Simulation summary

[r2SCAN molecular dynamics] hydroxylated monoclinic HfO2(001), with 7.6 bridging OH per nm², then modified (OH replaced by F: 5.7 per nm²), recoil ejection of Hf from the surface, kick along the outward normal to the Hf atom, which has 4 Hf-O and 2 Hf-F bonds to the surface and lies 1.16 Å below the highest atom, 1.06 nm² cell at 0 K, one trajectory after a recoil of 21.52 eV, the departing fragment being the kicked atoms with any ligands that hung on them, less any that have broken away (remark: may be off, as the trajectory didn't conserve energy well): magnetic moment within the departing fragment's atomic spheres at 281.5 fs = 0.00 μB, magnetic moment within the departing fragment's atomic spheres at 310 fs = 0.00 μB, magnetic moment within the departing fragment's atomic spheres at 334 fs = 0.00 μB